Computed values

With r²SCAN, we obtain for hexagonal Zr5Sn3Si (space group P63/mcm) an interband ε2 (3 eV) of 13 and an interband ε2 (5 eV) of 11.

With r²SCAN, we obtain for Mg4PdAg2In (space group R-3m) a plasma frequency of 7.28 eV, a rms Fermi velocity of 11.7 ×10⁵ m/s, a resistivity times mean free path of 11.1 ×10⁻¹⁶ Ω m², a lowest plasma frequency of 6.98 eV, a highest plasma frequency of 7.42 eV and a resistivity times mean free path along best axis of 10.7 ×10⁻¹⁶ Ω m².